Task: estimate the HISS result for a vacant O site with NH introduced, located close to where amorphous SiO$_{2}$ meets amorphous InGaZnO$_{4}$ in model 2 (a-SiO$_{2}$ side of interface 1, d = 1.7 Å) (remark: one site in one model; includes a wider rearrangement of the stack; not checked against measurements).
Answer: binding energy (positive if bound) relative to a free NH radical, charge +2 before and after 3.56 eV

Task: estimate the HISS result for an O vacancy with added NH near the interface of amorphous Al2O3 on amorphous InGaZnO4 (0.2 Å into the amorphous InGaZnO4 from interface 1) (remark: one site in one model; a lower structure may be missing; includes a wider rearrangement of the stack; not checked against measurements).
Answer: binding energy (positive if bound) relative to a free NH radical, charge +2 before and after 2.10 eV